Calculated properties

Nb₁₁W [Immm] by PET-MAD-S 1.6 (machine-learned potential) => bulk modulus 113 GPa
C16H22Br6F2As2Sn [P-1] by r2SCAN+D3(BJ) => bulk modulus 9 GPa
F₆GaTl [R3̄] by r2SCAN => bulk modulus 35 GPa
Ru₂WZn [Fm3̄m] by HSEsol => bulk modulus 308 GPa
CuIr₃Pt₄ [P4/mmm], in the Co₃Pt₄Cu lattice by MACE-MPA-0 (machine-learned potential) => bulk modulus 446 GPa
AlCo₂Ga₂ [P3̄m1], in the Co₂AlSi₂ lattice by MACE-MPA-0 (machine-learned potential) => bulk modulus 222 GPa
Co₂Hf₄IrNi [Pmm2] by PET-OMat-S (machine-learned potential) => bulk modulus 161 GPa
Al₃Ga₂InP₆ [P3m1] by PBEsol => bulk modulus 82 GPa
ZnRhSi2 [Pmmn] by PET-OMat-S (machine-learned potential) => bulk modulus 126 GPa
ScTaMoIr [F-43m] by r2SCAN => bulk modulus 209 GPa
PdZr [P4/nmm] by HSE06 => bulk modulus 132 GPa
Cd3ZnSe2Te2 [R3m] by LDA => bulk modulus 58 GPa
Ca2MgZnN [P4/mmm] by HSE06 => bulk modulus 55 GPa
CdH₁₂O₉Te [R3], in the MgH₁₂TeO₉ lattice by MACE-MPA-0 (machine-learned potential) => bulk modulus 43 GPa
Ca3Al3Ge2NbO14 [P321], on the lattice of Ca3Al3Si2NbO14 by r2SCAN => bulk modulus 125 GPa
Al₃CuRu₄ [R3̄m] by SevenNet-l3i5 (machine-learned potential) => bulk modulus 210 GPa
CdMg₄Se₆Zn [C2] by MACE-MPA-0 (machine-learned potential) => bulk modulus 62 GPa
Ag₇Cu [Fmmm] by GFN1-xTB (tight binding) => bulk modulus 109 GPa
CoPd3 [P63/mmc] by PET-OMat-S (machine-learned potential) => bulk modulus 162 GPa
Fe₄MnV₅ [P4/mmm] by PET-OMat-S (machine-learned potential) => bulk modulus 206 GPa
Cl₄KLa [P4/mmm], in the KLaBr₄ lattice by PET-MAD-S 1.6 (machine-learned potential) => bulk modulus 13 GPa
Cu₈Si [I4/mmm] by GFN1-xTB (tight binding) => bulk modulus 81 GPa
iridium(III) iodide [C2/m] by rVV10 => bulk modulus 25 GPa
BiI₆InRb₂ [R3] by MACE-MPA-0 (machine-learned potential) => bulk modulus 12 GPa
Y4SnWS2 [P2/m] by r2SCAN => bulk modulus 79 GPa
GaO₅SrTa [C2/c] by MACE-MPA-0 (machine-learned potential) => bulk modulus 106 GPa
WCu6Al5 [Cmmm] by PET-MAD-S 1.6 (machine-learned potential) => bulk modulus 131 GPa
RhTi₅ [C2/m] by MACE-MPA-0 (machine-learned potential) => bulk modulus 144 GPa
LiNOSn [Pmmn], in the LiTiNO lattice by PET-OMAD-S (machine-learned potential) => bulk modulus 219 GPa
Cd2SnGeAs4 [Aem2] by PET-OMat-S (machine-learned potential) => bulk modulus 46 GPa
FeRu5Sn6 [C2/m] by r2SCAN => bulk modulus 145 GPa
TiNb2Ga3 [Cmmm], on the lattice of TiV2Ga3 by PBEsol => bulk modulus 240 GPa